DFT results

formula	space group	case	method	remark	result
Si<sub>28</sub>B<sub>6</sub>P<sub>4</sub>O<sub>75</sub> glass (a borophosphosilicate with Si, B and P in the atomic proportions 14:3:2)	-	reaction P-O + H2O → P-OH + H-O of one molecule with one P-O bond, at one 1.58 Å bond between the attacked P (bonded to 4 O) and the leaving O (bonded to 1 P and 1 Si, bond angle 131°), selected for its low transition state	r2SCAN+rVV10	this method missed its lab check on reaction energies; the glass is a bond-switching model	free energy of reaction (each gas at 1 bar, 25 °C) -0.13 eV; free energy of reaction (each gas at 1 bar, 400 °C) 0.48 eV; free energy of reaction (each gas at 1 bar, 900 °C) 1.24 eV
4-atom Al cluster on Ru(0001), with a full layer of H in fcc hollows	-	lowest-energy flat-lying configuration	r2SCAN+rVV10	-	shortest Al-Al distance within the cluster 2.66 Å; shortest distance to a surface H atom 2.03 Å; net Bader charge on the cluster 4.50 e; net Hirshfeld spin moment on the cluster 0.0 μB; adhesion energy against the free cluster frozen in this shape (positive if bound) 7.62 eV
reaction Ru(OH)* → Ru* + OH* on Ru/Si-terminated CsCl-type RuSi(110)	-	-	harmonic transition-state theory on r2SCAN+rVV10//rev-vdW-DF2	the same calculation in rev-vdW-DF2 missed its lab check on barriers; the surface itself rearranges	log10 of the forward rate constant in s⁻¹ (200 °C) 5.6; log10 of the forward rate constant in s⁻¹ (300 °C) 6.8; log10 of the forward rate constant in s⁻¹ (400 °C) 7.6; log10 of the backward rate constant in s⁻¹ (300 °C, per site at unit coverages) 9.1
electron-induced heterolytic cleavage SiF<sub>2</sub>ClI → SiF<sub>2</sub>I⁺ + Cl⁻ in the gas phase	-	-	PBE0-D3(BJ)//ωB97X-D3(BJ)	not checked against measurements	thermochemical threshold energy at 0 K 9.37 eV
polar orthorhombic (Pca21) HfO2 with Si on 6.25% of the cation sites	-	(001) film at -3% biaxial strain, one quasi-random Hf30Si2O64 cell, uniform polarization reversal with oxygen crossing the cation planes, through Pbcm	DFT-r2SCAN	the same calculation in r2SCAN+rVV10 missed its lab check; real films switch at far lower fields	intrinsic coercive field from the path's steepest slope (forward) 26.4 MV/cm; intrinsic coercive field from the path's steepest slope (backward) 26.7 MV/cm
bare Rh(111) surface	-	F atom (bonded to 3 Rh of the surface) of reacted SF6 (split into F3S (on Rh) and 3 × F (on Rh)), adsorption density 1.01 nm⁻²	PBEsol ΔSCF on r2SCAN+rVV10 geometries	its lab check passed, but had no case like this; other products may be lower	core-level F 1s binding energy (from the Fermi level, calibrated to one measured line) 682.84 eV
Ni–Cl bond in gas-phase NiCl	-	-	PBE0-D3(BJ)//ωB97X-D3(BJ)	not checked against measurements; the double hybrid and the other functionals disagree	bond dissociation energy at 0 K 3.75 eV
H-covered Ge(001)-2×1, with its top layer of Si	-	reaction H* + H* → H2(g) (recombinative desorption) at the two atoms of one dimer (Si-H and Si-H), in-plane supercell area 2.56 nm²	transition-state theory on RPBE//r2SCAN+rVV10	r2SCAN+rVV10 missed its lab check on barriers	log10 of the rate constant of crossing the barrier in s⁻¹ (300 °C) -7.4; log10 of the rate constant of crossing the barrier in s⁻¹ (400 °C) -4.3; log10 of the rate constant of crossing the barrier in s⁻¹ (500 °C) -2.0
2H-MoSe2	P63/mmc	H on Se's site	r2SCAN+rVV10 with HSE06 band edges	this method missed its lab check	transition level above valence band (+1/0) 0.38 eV; transition level below conduction band (+1/0) 1.02 eV; transition level above valence band (0/-1) 0.85 eV; transition level below conduction band (0/-1) 0.54 eV
β-Ga<sub>2</sub>O<sub>3</sub>	-	O<sub>i</sub>–Si<sub>Ga</sub> complex, charge 0, spin 1/2, on the Ga site with 4 O at a mean 1.84 Å, about C1 symmetry, nucleus: O with 3 Ga at 1.81 to 1.94 Å, 4.43 Å from the atom with the most spin	r2SCAN on HSE06 geometries	this charge is never the stable one; in a test radical the isotropic part was over 25% off the all-electron value	isotropic ¹⁷O hyperfine coupling a -13.8 MHz; axial ¹⁷O hyperfine coupling b (A∥ = a + 2b) -3.71 MHz
Ir<sub>2</sub>Al<sub>9</sub>	P2<sub>1</sub>/c	-	RPBE//rev-vdW-DF2	not checked against measurements	harmonic free energy of formation at 200 °C -0.498 eV/atom; harmonic free energy of formation at 300 °C -0.495 eV/atom; harmonic free energy of formation at 400 °C -0.492 eV/atom
short-circuited Mo(110)/Pca2_1-Hf<sub>0.5</sub>Zr<sub>0.5</sub>O<sub>2</sub>(001)/Mo(110) heterostructure	-	abrupt-interface single-domain slab with 8 cation planes, ordered cation arrangement, film lattice imposed in plane on bcc Mo, zero of polarization at cubic fluorite, 1/2 O inserted at the top interface per topmost cation, P toward the bottom electrode	LDA on r2SCAN+rVV10 geometries	the same calculation in HSE06 missed its lab check	electron barrier (interface that the polarization points away from) 1.13 eV; electron barrier (interface that the polarization points toward) 1.10 eV; hole barrier (interface that the polarization points away from) 2.85 eV; hole barrier (interface that the polarization points toward) 2.88 eV